formula	symmetry	system	functional	remark	result
δ′-Ti2N	-	+2% (001) biaxial strain	DFT (PBEsol)	-	electronic density of states near the Fermi level (within about 0.2 eV) 0.468 states/eV per atom; energy difference ΔE with respect to the unstrained lattice 13.84 meV/atom; average in-plane stress (tensile positive) 8.616 GPa
NiPd	Pm-3m	-	r2SCAN meta-GGA	-	electronic density of states near the Fermi level (within about 0.2 eV) 0.925 states/eV per atom; average band velocity magnitude at EF 4.080 10⁵ m/s; spin polarisation near the Fermi level -73.44 %; maximum atom-resolved spin moment 0.944 μ_B
CdLiO2	R-3m	-	PW91	-	electronic density of states near the Fermi level (within about 0.2 eV) 1.104 states/eV per atom; average band velocity magnitude at EF 1.969 10⁵ m/s
NiCuAl2	P4mm	-	DFT (PBE)	-	electronic density of states near the Fermi level (within about 0.2 eV) 0.312 states/eV per atom; average band velocity magnitude at EF 6.797 10⁵ m/s
Sn2CuAg5	Pmm2	-	DFT-LDA	-	electronic density of states near the Fermi level (within about 0.2 eV) 0.282 states/eV per atom
Sn2ZnCuO6	R3	-	r2SCAN meta-GGA	-	electronic density of states near the Fermi level (within about 0.2 eV) 0.456 states/eV per atom; spin polarisation near the Fermi level -99.92 %; maximum atom-resolved spin moment 0.651 μ_B
MoP	P-6m2	at 10 GPa	WC	-	electronic density of states near the Fermi level (within about 0.2 eV) 0.372 states/eV per atom; average band velocity magnitude at EF 6.452 10⁵ m/s
ordered Hf0.5Ti0.5N	P4/mmm	+2% biaxial strain parallel to (001), zero out-of-plane strain	DFT (PBEsol)	-	electronic density of states near the Fermi level (within about 0.2 eV) 0.420 states/eV per atom; average band velocity magnitude at EF 7.237 10⁵ m/s; average in-plane stress (tensile positive) 12.77 GPa
Mn2CuScS4	P4/mmm	-	SCAN	-	electronic density of states near the Fermi level (within about 0.2 eV) 0.210 states/eV per atom; spin polarisation near the Fermi level -26.31 %; maximum atom-resolved spin moment 3.842 μ_B
SbTaP2I2	P-6m2	-	DFT (PBEsol)	-	electronic density of states near the Fermi level (within about 0.2 eV) 0.444 states/eV per atom
layered LiNiO2	R-3m	+1.6% biaxial strain in the (0001) plane	WC	-	electronic density of states near the Fermi level (within about 0.2 eV) 0.586 states/eV per atom; average band velocity magnitude at EF 1.586 10⁵ m/s; spin polarisation near the Fermi level 99.96 %; maximum atom-resolved spin moment 0.768 μ_B
Mg3P	Pm-3m	-	DFT-LDA	-	electronic density of states near the Fermi level (within about 0.2 eV) 0.375 states/eV per atom; modulus of rigidity (Hill average) 18.98 GPa; aggregate Young's modulus Y (VRH) 51.11 GPa; C11 71.40 GPa; C12 47.40 GPa; C44 25.81 GPa
PtSi4	P4/nbm	-	WC	doubtful: the k-mesh, or the interpolation on it, may be too coarse	electronic density of states near the Fermi level (within about 0.2 eV) 0.290 states/eV per atom
NbScS4	I-4m2	under an applied pressure of 3 GPa	RPBE	doubtful	electronic density of states near the Fermi level (within about 0.2 eV) 0.173 states/eV per atom
AlPt3Na	P6/mmm	-	DFT (PBEsol)	-	electronic density of states near the Fermi level (within about 0.2 eV) 0.343 states/eV per atom
CuSr2AsO6	Fm-3m	-	DFT (PBEsol)	-	electronic density of states near the Fermi level (within about 0.2 eV) 0.575 states/eV per atom
ordered PdGe0.5Si0.5	P4/mmm	-	DFT (PBE)	-	electronic density of states near the Fermi level (within about 0.2 eV) 0.499 states/eV per atom
AlRu2Nb	P4/mmm	ε_[100] = -1.2%, uniaxial	DFT (PBE)	-	electronic density of states near the Fermi level (within about 0.2 eV) 0.318 states/eV per atom; energy difference ΔE with respect to the unstrained lattice 2.177 meV/atom; uniaxial stress (+ tensile, − compressive) -3.617 GPa
HfGe	Fm-3m	-	SCAN	-	electronic density of states near the Fermi level (within about 0.2 eV) 0.245 states/eV per atom; average band velocity magnitude at EF 5.059 10⁵ m/s
Co9Fe	P-6m2	+4.5% [1-100] uniaxial strain, lateral dimensions fixed	DFT (PBE)	-	electronic density of states near the Fermi level (within about 0.2 eV) 0.989 states/eV per atom; spin polarisation near the Fermi level -67.43 %; maximum atom-resolved spin moment 2.511 μ_B; energy difference ΔE with respect to the unstrained lattice 18.34 meV/atom; uniaxial stress (+ tensile, − compressive) 11.57 GPa
Zr2NiZnGe2	Immm	-0.8% biaxial strain in the (010) plane	DFT (PBEsol)	-	electronic density of states near the Fermi level (within about 0.2 eV) 0.418 states/eV per atom; energy difference ΔE with respect to the unstrained lattice 1.906 meV/atom; average in-plane stress (tensile positive) -2.231 GPa
Zn3PSb	Pmm2	+2.4% (001) biaxial strain	DFT (PBE)	-	electronic density of states near the Fermi level (within about 0.2 eV) 0.180 states/eV per atom
BaFe2SnO6	P4/mmm	-	r2SCAN meta-GGA	-	electronic density of states near the Fermi level (within about 0.2 eV) 0.367 states/eV per atom; spin polarisation near the Fermi level 29.11 %; maximum atom-resolved spin moment 3.294 μ_B
PtCo3SiS2	R-3m	at 5 GPa	DFT (PBEsol)	-	electronic density of states near the Fermi level (within about 0.2 eV) 0.863 states/eV per atom; spin polarisation near the Fermi level 9.20 %; maximum atom-resolved spin moment 0.607 μ_B
Ag2Cd	I4/mmm	+0.75% biaxial strain in the (001) plane	r2SCAN meta-GGA	-	electronic density of states near the Fermi level (within about 0.2 eV) 0.274 states/eV per atom
MoTiSi2	Pmm2	+1.5% biaxial strain parallel to (001), zero out-of-plane strain	optB88-vdW	-	electronic density of states near the Fermi level (within about 0.2 eV) 0.478 states/eV per atom; average band velocity magnitude at EF 5.154 10⁵ m/s
PbCuS2	P4/mmm	on the lattice of PbCuSe2	DFT (PBE)	-	electronic density of states near the Fermi level (within about 0.2 eV) 0.755 states/eV per atom; average band velocity magnitude at EF 3.995 10⁵ m/s
ordered Hf0.5Ti0.5NbN2	P2/m	ε_[010] = -2%, uniaxial	DFT (PBEsol)	-	electronic density of states near the Fermi level (within about 0.2 eV) 0.407 states/eV per atom; energy difference ΔE with respect to the unstrained lattice 5.187 meV/atom; uniaxial stress (+ tensile, − compressive) -7.694 GPa
1T-TaSe2	-	-2% (0001) biaxial strain	DFT-LDA	-	electronic density of states near the Fermi level (within about 0.2 eV) 0.458 states/eV per atom; average band velocity magnitude at EF 6.273 10⁵ m/s
Li2Ni3Ga	R-3m	+2% biaxial strain in the (10-10) plane	DFT (PBE)	-	electronic density of states near the Fermi level (within about 0.2 eV) 0.622 states/eV per atom
Ag2In3	C2/m	at 0.5 GPa	r2SCAN meta-GGA	doubtful: the k-mesh, or the interpolation on it, may be too coarse	electronic density of states near the Fermi level (within about 0.2 eV) 0.336 states/eV per atom
Mn2Ge2Se3Te	Pm	-	DFT-LDA	-	electronic density of states near the Fermi level (within about 0.2 eV) 0.232 states/eV per atom; spin polarisation near the Fermi level -17.79 %; maximum atom-resolved spin moment 4.192 μ_B